alpha-quartz silicon dioxide [P3_221], platinum replacing silicon, μ_tot(q = -3) = 1 μB, μ_tot(q = -4) = 0 μB | DD-r²SCAN (remark: one charge is never the lowest (negative U); an unsure charge correction; one vibration describes it poorly; such values missed their lab check) | Huang–Rhys factor on the q = -3 potential energy surface, starting from the q = -4 structure: 43 | effective phonon energy ħΩ in charge state -3, along the -3/-4 configuration coordinate: 30 meV | Huang–Rhys factor on the q = -4 potential energy surface, starting from the q = -3 structure: 61 | effective phonon energy ħΩ in charge state -4, along the -3/-4 configuration coordinate: 19 meV | spectral width of the emission at T = 0 K (h⁺ capture, initial q = -4): 0.57 eV
a-InGaZnO (In:Ga:Zn = 2:1:1), O atom (bonded to 3 In; 3.24 Å from the defect) at an O vacancy holding two H (charge 0; as two H on metals; the missing O was bonded to 2 In and 2 Zn; nearest metals Zn at 2.0 Å, In at 2.1 Å, In at 2.2 Å, Zn at 2.5 Å and Zn at 3.4 Å) | HSE06 on r²SCAN geometries (remark: such values missed their lab check; a learned potential made the glass) | oxygen-17 quadrupolar coupling C_Q: 5.25 MHz
non-defect O atom near the interface of a-InGaZnO4 with an a-Al2O3 overlayer, 6.4 Å into the amorphous InGaZnO4 from interface 1, total charge +1, reaction: among the atoms of O-H, a step that breaks In-O, Zn-O and O-H and forms Zn-O and O-H | HSE06 (remark: one path at one site in one model; not checked against measurements) | total-energy change from initial to final state: 0.32 eV
amorphous In-Ga-Zn oxide (In:Ga:Zn = 5:1:6), metal atom (of those within 4 Å) whose 1s level changes most at an O vacancy (charge +2) | r²SCAN ΔSCF (remark: not checked against measurements; a learned potential made the glass; some sites aren't minima in HSE06; some sites include a lasting rearrangement of the glass) | 1σ width of the In 3d core-level shift (CLS) distribution for the 8 sites where that species is In: 0.20 eV
NbF5/SiH2Cl2 thermal ALD of NbSi2 (NbF5 dosed first) on Si-terminated NbSi2(10-12), doses: 10 Pa for 2 s then 100 Pa for 10 s, with 5 s purges | a mean-field microkinetic model on rev-vdW-DF2 (worse than guessing on published processes) (remark: this model missed its lab check; some by-products' volatility is assumed; saturation is unsure, as dense layers rebuild the surface; self-limited growth, off the film's composition) | net Nb growth per cycle at 200 °C: 2.1 atoms/nm² | net Si growth per cycle at 200 °C: 1.9 atoms/nm²
a-InGaZnO (In:Ga:Zn = 1:1:4), Zn atom (bonded to 4 O; 3.39 Å from the defect) at interstitial H (charge +1; as a hydroxyl; nearest metals Zn at 2.3 Å, Zn at 2.4 Å, Zn at 2.5 Å, Zn at 2.6 Å and In at 2.7 Å) | HSE06 on r²SCAN geometries (remark: such values missed their lab check; a learned potential made the glass) | QCC C_Q for Zn-67: 19.7 MHz
single Ta atom on freestanding 1T-PtS2 monolayer with one S vacancy in the top S layer, adsorption from the upper side, 47 sheet atoms per supercell | r²SCAN+rVV10 | highest occupied level relative to vacuum on the atom side: -5.73 eV | ε_LUMO relative to E_vac on the atom's side: -5.22 eV
a shorted capacitor of wurtzite Al0.67Sc0.33N (0001) between N-ended WN(0001) electrodes, 8 cation planes thick, ordered alloy with zigzag chains of the rarer cation, NiAs-type WN strained to fit the film, abrupt single-domain model | PBEsol in Quantum ESPRESSO on r²SCAN+rVV10 geometries (remark: not checked against measurements; an electrode reconstructed; a band edge is near the Fermi level in r2SCAN+rVV10, so carriers may spill into the film) | internal electric field along the film normal (positive along the polarization): 2.1 MV/cm
the reaction CH2NH* → CH2N* + H* on Al-terminated Al3Ta(110) | rev-vdW-DF2 | breaking N-H bond distance at the TS: 1.49 angstrom | absolute value of the transition-state imaginary frequency, frozen slab: 1193 cm-1 | ZPE correction to E_a,fwd: -0.20 eV
neon–vanadium neutral-atom pair in isolation, energies in the center-of-mass system, classical scattering by the repulsive branch of the lowest state identified | scalar-relativistic Hartree-Fock (remark: not checked against measurements) | transport cross section at 100 eV: 2.63 Å² | transport cross section at 300 eV: 1.38 Å² | transport cross section at 1000 eV: 0.657 Å² | transport cross section at 3000 eV: 0.284 Å²
rutile SnO2 [P42/mnm], Fe on Sn's site, charge +1, spin 3/2, about D2h symmetry, nucleus: Fe with 6 O at 1.90 to 1.93 Å, part of the defect and with the most spin | DD-PBE0 on HSE06 geometries (remark: the ground state is unsure) | site spin magnetisation (Voronoi-cell integration): 3.125 electrons
aqueous speciation reaction [HfCl3(OH)(H2O)2] + Cl⁻ + H⁺ = [HfCl4(H2O)2] + H2O | LC-ωPBE-D3(BJ)/SMD//B3LYP-D4 with no outer waters and a literature proton hydration energy (remark: not checked against measurements, and ωB97M-V/SMD's mean absolute error on binding constants is 8.1 log units) | decadic logarithm of K_eq at 25 °C: 5.7
GaN (gallium(III) nitride), magnesium–boron defect pair (Mg_Ga–B_Ga), charge -1, C1 symmetry, local vibrational mode: the highest of 8 | r2SCAN | fractional contribution of the defect's boron atom to the kinetic energy of the mode: 0.50 | squared amplitude of the normalised mass-weighted eigenvector on one N atom at a distance of 1.59 Å from the defect B: 0.16 | squared amplitude of the normalised mass-weighted eigenvector on one N atom at a distance of 1.71 Å from the defect B: 0.06 | squared amplitude of the normalised mass-weighted eigenvector on one N atom at a distance of 1.67 Å from the defect B: 0.06 | squared amplitude of the normalised mass-weighted eigenvector on one N atom at a distance of 1.69 Å from the defect B: 0.06 | vibration angle of the defect's B atom with respect to the c-axis: 72 degrees
gas-phase dissociative ionization e⁻ + SiMe3(OMe) → SiMe3 + OCH3⁺ (rearranged) + 2 e⁻ | B2GP-PLYP-D3(BJ)//ωB97X-D3(BJ) (remark: not checked against measurements) | thermochemical onset at 0 K: 12.20 eV
conversion of adsorbed CHC(CH)O and adsorbed oxygen into adsorbed CHC(C)O and adsorbed OH on Ru(10-15) | harmonic transition-state theory on r²SCAN+rVV10//rev-vdW-DF2 (remark: the same calculation in rev-vdW-DF2 missed its lab check on barriers) | log10 of the forward reaction rate per site in s⁻¹ at unit coverages and 200 °C: -3.5 | log10 of the forward reaction rate per site in s⁻¹ at unit coverages and 300 °C: -0.6 | log10 of the forward reaction rate per site in s⁻¹ at unit coverages and 400 °C: 1.4 | log10 of the reverse rate constant in s⁻¹ at 300 °C, per site at unit coverages: -0.6
amorphous InGaZnO4 (a-InGaZnO4), Zn atom (bonded to 4 O; 2.69 Å from the defect) at an O vacancy (charge 0; the missing O was bonded to 2 In and 1 Zn; nearest metals Zn at 1.7 Å, In at 1.8 Å, In at 2.2 Å, Zn at 2.7 Å and Zn at 3.1 Å) | r2SCAN (remark: such values missed their lab check; a learned potential made the glass) | QCC C_Q for Zn-67: 24.5 MHz | asymmetry parameter of the nuclear quadrupole interaction: 0.44
gas-phase dissociative ionization e⁻ + Cu(hfac)(vtms) → Cu(hfac) + SiMe3(vinyl)⁺ + 2 e⁻, hfac: hexafluoroacetylacetonato, vtms: vinyltrimethylsilane | ωB97M-V//ωB97X-D3(BJ) (remark: not checked against measurements) | thermochemical onset at 0 K: 10.84 eV
amorphous Ga2O3 (a-Ga2O3), O atom (bonded to 3 Ga; 3.56 Å from the defect) at an O vacancy holding one H (charge +1; as H on metal; the missing O was bonded to 3 Ga; nearest metals Ga at 1.7 Å, Ga at 1.8 Å, Ga at 2.4 Å, Ga at 3.0 Å and Ga at 3.1 Å) | r2SCAN (remark: not checked against measurements; a learned potential made the glass; includes a lasting rearrangement of the glass; without the cell's charged background, about 0.2 eV higher per unit of positive charge; with the core hole its sign may differ) | initial-state O 1s core-level binding energy shift relative to the O average in the defect-free film: 0.36 eV | defect-induced initial-state shift in the O 1s binding energy of the same atom: 0.13 eV
O(2×1)/Mo(110) with threefold-hollow adsorption at θ_O = 0.5, surface Mo atom (bonded to 2 O and 10 Mo, and to Cl of the adsorbate; 1.1 Å below the adsorbate-free surface's top heavy atom; one of 2 alike) beside reacted TiCl4 (split into Cl2Ti (on Mo and O) and 2 × Cl (on Mo)), surface concentration Γ = 0.89 nm⁻² | r²SCAN on r²SCAN+rVV10 geometries (remark: other products may be lower) | initial-state Bader charge of Mo (no core hole): 0.71 e | Bader atomic charge q(Mo) in the core-hole final state, hole charge counted: 0.25 e | difference between the highest and lowest initial-state Mo 3d5/2 shifts of like atoms: 0.11 eV
zinc-blende InAs [F-43m], C on In's site, charge +1 | r2SCAN (remark: the host's gap nearly or wholly closes in this functional) | longitudinal force constant Φ_L(C–As) for the 4 As atoms nearest to C: 3.4 eV/Å²
amorphous HfO2 with 6.7 F per nm², ligand transfer F* + Si(CH3)4 → CH3* + SiF(CH3)3, which hands CH3 to a top Hf atom (originally bonded to 5 F and 1 O), 1.19 nm² cell | HSE06-D3(BJ)//r²SCAN+rVV10 (remark: r2SCAN+rVV10 missed its lab check on barriers; one patch of a glass that a learned potential made; the surface is metastable, as it has a lower form) | E(TS) − E(adsorbed state): 2.16 eV | transition state energy with respect to the separated reactants: 1.33 eV | E_a,rev (from the adsorbed products): 1.13 eV | overall energy barrier, desorption included (largest energy rise from any state to any later state): 2.16 eV
N (interstitial) at the (110) RuAl // (0001) Ti coincidence interface, 1.26 nm² of interface per solute atom, supercell with 10:18 surface cells, rotation angle 5.3°, in-plane strains in Ti of -2.2% and -4.2% | PBEsol (remark: the same calculation in r2SCAN missed its lab check; an idealized interface, with no sites tried inside the Ti; the conductor would break within itself first) | Rice-Wang change in cleavage work per impurity atom (negative when embrittling), impurity left on the RuAl side of the cleaved interface: 0.99 eV
GeH4/AlN(0001) with NH2 and NH3 on the top-layer Al atoms in a 3:1 ratio, molecularly adsorbed at 1.00 per nm² | r²SCAN+rVV10 (remark: the slab has an unscreened polarization field) | E_def,surf: 0.00 eV | adsorbate deformation energy: 0.00 eV | adsorbate-surface interaction energy relative to the deformed fragments: -0.22 eV | nonlocal vdW term of the adsorption energy: -0.13 eV | adsorption ΔZPE: 0.03 eV | highest harmonic vibrational frequency of the adsorbate: 2169 cm-1
RhCl(PF3)2 adsorbed on Rh(111) precovered with 6.4 Cl per nm², 1.57 nm² cell | RPBE//rev-vdW-DF2 (remark: the same calculation in rev-vdW-DF2 missed its lab check on clean surfaces) | energy of adsorption (negative = exothermic): 0.15 eV